Cu in Fm-3m, (311) surface, 9.7 Å film
functional: EAM (force field)
surface energy: 1.41 J/m^2
lab value: Cu (Fm-3m): mean surface energy = 1.67 J/m² (near melting point)